Computed values

rhombohedral PdNi3Sb3 (space group #166) by r2SCAN+rVV10 -> formation energy -0.27 eV per atom
trigonal B2O3 (space group #145) by PBE0 -> magnetic moment 0.00 μB per atom